Q: What does GGA-PBE give for Cs4Te (space group Pm-3m)?
A: The magnetic moment is 0.00 μB/atom.

Q: What does HSEsol give for Na2ZnSnS4 (space group I-4)?
A: The magnetic moment is 0.00 μB/atom.

Q: What does r²SCAN+rVV10 give for FeO (space group I-4m2)?
A: The ΔEf is -1.23 eV atom⁻¹.
Measurements on FeO (Fm-3m) find a formation enthalpy of -272 kJ/mol.

Q: What does GGA-PBE give for Ag2BaGeSe4 (space group I222)?
A: The ρ_calc is 5.51 g/cm³, the energy above the lowest-energy combination of other phases is -30 meV per atom and the cohesive energy per atom is 3.37 eV atom⁻¹.
When Ag2BaGeSe4 (I222) is measured, the density is 5.687 g/cm³ (orthorhombic, calculated from X-ray cell).